DFT results

DFT-LDA gives ordered Ga$_{0.5}$Al$_{0.5}$N [R3m] (50% unlike-species pairs, R3m ordering) (remark: doubtful: it includes the strain energy of another functional's geometry) an energy relative to the R3m order with 38% unlike pairs of -0.953 meV/atom.